{"compound": "2D heterostructure BiClTe/BiOBr", "method": "r2SCAN+rVV10", "binding energy [meV/Å²]": 10.9, "spacing [Å]": 3.63, "interface dipole [eV]": 0.0259}
{"compound": "ZrTe2(0001) (P-3m1) covered by Nb4AlC3(0001) (P6_3/mmc)", "method": "r2SCAN+rVV10", "work of separation [J/m²]": 1.77, "shortest distance across [Å]": 2.77, "contact potential [eV]": -0.337}
{"compound": "SrTiO3(100) (Pm-3m)/Lu2Si2O7(110) (C2/m) interface", "method": "r2SCAN+rVV10 with HSE06 band edges", "valence offset (film less substrate) [eV]": 1.12, "conduction offset (film less substrate) [eV]": -2.27}
{"compound": "SnNb2O6(100) (C2/c) covered by TiAl(101) (P4/mmm)", "method": "r2SCAN+rVV10", "remark": "this method failed a lab check: work of separation", "work of separation [J/m²]": 1.02}
{"compound": "Pnma IrSi(101) on Fm-3m CaO(100)", "method": "r2SCAN+rVV10", "remark": "this method failed a lab check: work of separation", "work of separation [J/m²]": 1.40}
{"compound": "NbRh3(100) (Pm-3m) covered by Sn(100) (I4_1/amd)", "method": "r2SCAN+rVV10", "work of separation [J/m²]": 3.71, "shortest distance across [Å]": 2.59, "contact potential [eV]": -0.577}
{"compound": "Y5Ge3(0001) (P6_3/mcm) covered by Ag(111) (Fm-3m)", "method": "r2SCAN+rVV10", "work of separation [J/m²]": 1.87, "shortest distance across [Å]": 2.66, "contact potential [eV]": 2.14}
{"compound": "InP(111)B (F-43m) covered by PbBr2(001) (Pnma)", "method": "r2SCAN+rVV10", "work of separation [J/m²]": 0.443, "shortest distance across [Å]": 2.59, "interface dipole [eV]": -0.573}
{"compound": "Ca3PN(100) (Pm-3m) covered by SrS(100) (Fm-3m)", "method": "r2SCAN+rVV10", "work of separation [J/m²]": 0.816, "shortest distance across [Å]": 2.50, "interface dipole [eV]": 0.0614}
{"compound": "Al2O3(0001) (R-3c) covered by K2Pt(111) (Fm-3m), lattice match 2", "method": "r2SCAN+rVV10", "work of separation [J/m²]": 1.16, "shortest distance across [Å]": 2.52, "interface dipole [eV]": -2.21}
{"compound": "Bi4Si3O12(100) (I-43d)/SiO2(110) (I-42d) interface, lattice match 2", "method": "r2SCAN+rVV10 with HSE06 band edges", "valence offset (film less substrate) [eV]": 1.86, "conduction offset (film less substrate) [eV]": -1.13}
{"compound": "4H SiC(0001)A covered by Th(111) (Fm-3m)", "method": "r2SCAN+rVV10", "shortest distance across [Å]": 2.42, "interface dipole [eV]": -0.122}
{"compound": "film of MnSb(10-11) (P6_3/mmc) on CdS(10-10) (P6_3mc)", "method": "r2SCAN+rVV10 with HSE06 band edges", "remark": "this method failed a lab check: a barrier's change between two metals on one substrate", "electron barrier [eV]": 0.182, "hole barrier [eV]": 2.01}
{"compound": "P63/mcm Hf5Al3N(10-10) on R-3 CaSnF6(01-12)", "method": "r2SCAN+rVV10", "shortest distance across [Å]": 1.78, "interface dipole [eV]": -1.01}
{"compound": "CoAl(110)–AlF3(10−10) (rhombohedral trifluoride type) interface", "method": "r2SCAN+rVV10 with HSE06 band edges", "electron barrier [eV]": 2.63}
{"compound": "GaAs(100) (F-43m)/HfO2(001) (P4_2/nmc) interface", "method": "r2SCAN+rVV10 with HSE06 band edges", "valence offset (film less substrate) [eV]": 4.57, "conduction offset (film less substrate) [eV]": -0.429, "lab value": "the interface of GaAs with HfO2: valence band offset 2 eV (GaAs's edge is the higher); the interface of HfO2 with GaAs: conduction band offset 1.9 eV (in size)"}